Simulation summary

With SevenNet-l3i5 (machine-learned potential), we obtain for BaSr₄Y₄ in I4/mmm, No. 139 a G_Hill of 6.20 GPa, a modulus of elasticity (Hill average) of 16.90 GPa, a single-crystal elastic constant C11 of 28.55 GPa, a single-crystal elastic constant C12 of 12.10 GPa, a single-crystal elastic constant C13 of 19.55 GPa and a single-crystal elastic constant C33 of 26.84 GPa.
Calculations on In2Ga2Te3Se3 in Cm with PET-OMat-S+D3(BJ) (machine-learned potential) yield a G_Hill of 13.00 GPa, a modulus of elasticity (Hill average) of 34.19 GPa and a VRH Poisson's ratio of 0.315.
Calculations on In2Sn7 in P-31m with MACE-MPA-0 (machine-learned potential) yield a G_Hill of 6.43 GPa, a modulus of elasticity (Hill average) of 18.38 GPa, a single-crystal elastic constant C11 of 57.95 GPa, a single-crystal elastic constant C12 of 38.60 GPa, a single-crystal elastic constant C13 of 34.99 GPa and a single-crystal elastic constant C33 of 61.91 GPa.
Calculations on Fe₆NiGe in P4/mmm, No. 123 with PET-OMat-S (machine-learned potential) (remark: doubtful: it relaxed to a cell whose proportions differ from the given one's by over 8%) yield a G_Hill of 46.37 GPa, a modulus of elasticity (Hill average) of 126.0 GPa, a single-crystal elastic constant C11 of 196.9 GPa, a single-crystal elastic constant C12 of 122.5 GPa, a single-crystal elastic constant C13 of 141.3 GPa and a single-crystal elastic constant C33 of 148.6 GPa.
With PET-MAD-S 1.6 (machine-learned potential), we obtain for Bi₂SbAsS₆Se₂ in P1, No. 1 a G_Hill of 6.01 GPa, a modulus of elasticity (Hill average) of 15.93 GPa, a VRH Poisson's ratio of 0.325, an isotropic aggregate VP of 2.297 km/s, a shear sound speed (polycrystalline) of 1.171 km/s and a Debye temperature derived from elastic moduli of 125.1 K.
Calculations on Cd₃Hg₃SSe₅ in P3m1, No. 156 with GGA-PBEsol yield a G_Hill of 14.26 GPa, a modulus of elasticity (Hill average) of 39.24 GPa, a single-crystal elastic constant C11 of 72.77 GPa, a single-crystal elastic constant C12 of 46.08 GPa, a single-crystal elastic constant C13 of 38.05 GPa and a single-crystal elastic constant C33 of 83.56 GPa.
With PET-OMAD-S (machine-learned potential), we obtain for Zn₃AsCl₃ in Pm, No. 6 a G_Hill of 12.48 GPa, a modulus of elasticity (Hill average) of 32.54 GPa, a VRH Poisson's ratio of 0.304, an isotropic aggregate VP of 3.522 km/s, a shear sound speed (polycrystalline) of 1.868 km/s and a Debye temperature derived from elastic moduli of 212.5 K.
With PET-OMAD-S (machine-learned potential), we obtain for YCuS₂ in C2/m, No. 12 (at the lattice parameters of YCuSe₂) a G_Hill of 30.30 GPa, a modulus of elasticity (Hill average) of 71.06 GPa, a VRH Poisson's ratio of 0.172, an isotropic aggregate VP of 4.353 km/s, a shear sound speed (polycrystalline) of 2.738 km/s and a Debye temperature derived from elastic moduli of 319.1 K.
With SevenNet-0 (machine-learned potential), we obtain for In2Al7 in P-31m a G_Hill of 2.70 GPa, a modulus of elasticity (Hill average) of 7.96 GPa, a single-crystal elastic constant C11 of 54.67 GPa, a single-crystal elastic constant C12 of 49.82 GPa, a single-crystal elastic constant C13 of 54.36 GPa and a single-crystal elastic constant C33 of 65.84 GPa.
With MACE-MPA-0 (machine-learned potential), we obtain for Sc₂FeAl₄Sn₂ in I4/mmm, No. 139 a G_Hill of 40.10 GPa, a modulus of elasticity (Hill average) of 104.1 GPa, a single-crystal elastic constant C11 of 151.4 GPa, a single-crystal elastic constant C12 of 51.88 GPa, a single-crystal elastic constant C13 of 46.40 GPa and a single-crystal elastic constant C33 of 180.6 GPa.
Calculations on Y₄AuAsSe₂ in Imma, No. 74 with PET-OMAD-S (machine-learned potential) yield a G_Hill of 34.17 GPa, a modulus of elasticity (Hill average) of 89.48 GPa, a maximum zone-centre phonon frequency ω_max of the modelled cell of 203.9 cm⁻¹, an energy relative to the P2/m ordering of 9.562 meV per atom, a VRH Poisson's ratio of 0.309 and an isotropic aggregate VP of 4.250 km/s.
Calculations on CsVN₂ in Fd-3m, No. 227 with GGA-PBEsol yield a G_Hill of 44.97 GPa, a modulus of elasticity (Hill average) of 119.1 GPa, a single-crystal elastic constant C11 of 153.3 GPa, a single-crystal elastic constant C12 of 92.90 GPa and a single-crystal elastic constant C44 of 58.73 GPa.
With SevenNet-l3i5 (machine-learned potential), we obtain for Y₂Fe₂In in Cmmm, No. 65 a G_Hill of 25.03 GPa, a modulus of elasticity (Hill average) of 67.25 GPa, a VRH Poisson's ratio of 0.343, an isotropic aggregate VP of 4.074 km/s, a shear sound speed (polycrystalline) of 1.989 km/s and a Debye temperature derived from elastic moduli of 240.3 K.
Calculations on NaPbCoH6 in F-43m with GGA-PBEsol yield a G_Hill of 13.88 GPa, a modulus of elasticity (Hill average) of 37.70 GPa, a single-crystal elastic constant C11 of 72.83 GPa, a single-crystal elastic constant C12 of 29.75 GPa and a single-crystal elastic constant C44 of 10.27 GPa.
With PET-OMAD-S (machine-learned potential), we obtain for Cu₂SiSeS₂ in Cc, No. 9 a G_Hill of 33.39 GPa, a modulus of elasticity (Hill average) of 88.45 GPa, a VRH Poisson's ratio of 0.324, an isotropic aggregate VP of 5.287 km/s, a shear sound speed (polycrystalline) of 2.696 km/s and a Debye temperature derived from elastic moduli of 343.4 K.
With CHGNet 0.3.0 (machine-learned potential), we obtain for WAs in Pnma, No. 62 (at the lattice parameters of WP) a G_Hill of 55.72 GPa, a modulus of elasticity (Hill average) of 160.1 GPa, a VRH Poisson's ratio of 0.436, an isotropic aggregate VP of 5.804 km/s, a shear sound speed (polycrystalline) of 1.952 km/s and a Debye temperature derived from elastic moduli of 269.9 K.